First-principles data

r²SCAN+rVV10 with HSE06 band edges gives a selenium-on-cadmium antisite in CdSe (cadmium selenide) [P6_3mc, no. 186] (site 2a at 0 0 0) (remark: further charges may be stable) a transition level above valence band (+2/+1) of 0.16 eV, a transition level below conduction band (+2/+1) of 1.40 eV, a transition level above valence band (+1/0) of 0.50 eV, a transition level below conduction band (+1/0) of 1.06 eV, a transition level above valence band (0/-2) of 1.53 eV and a transition level below conduction band (0/-2) of 0.02 eV.
HSE06 gives a vacancy on the fluorine sublattice in KAsF6 (potassium hexafluoroarsenate) [R-3m, no. 166] a transition level above valence band (+1/0) of 4.29 eV, a transition level below conduction band (+1/0) of 3.67 eV, a transition level above valence band (0/-1) of 5.54 eV and a transition level below conduction band (0/-1) of 2.42 eV.